Compound	Space group	System	Method	Remark	Result
LiBe<sub>5</sub>H<sub>11</sub>	C222<sub>1</sub>	species: H2, start: crystal	DFT-r2SCAN	the crystal is unstable	energy cost of H<sub>2</sub> loss 0.21 eV per molecule
disilyl telluride	P-1	species: H2 SiH4, start: crystal	r2SCAN+D4	-	energy cost of H<sub>2</sub> loss -0.01 eV per molecule; weight fraction released as H<sub>2</sub> in the first step 2.83 %; weight fraction released as SiH<sub>4</sub> in the first step 22.6 %
cubic K<sub>2</sub>LiAlH<sub>6</sub>	-	-	DFT-r2SCAN	the crystal is unstable	energy cost of H<sub>2</sub> loss 1.01 eV per molecule
NaBaRhH6	F-43m	-	DFT-r2SCAN	-	energy cost of H<sub>2</sub> loss 1.41 eV per molecule; weight fraction released as H<sub>2</sub> in the first step 1.12 %